Simulation summary

rev-vdW-DF2 run on Al(N(CH3)2)2(C5H4Et) adsorbed on the Al/Ru-terminated (110) surface of RuAl (remark: an adsorbate's ring lies on the surface, and has nearly left its metal) finished: length of the longest Al-N bond within the adsorbed species = 1.91 Å, internal C-N bond length of the adsorbate = 1.47 Å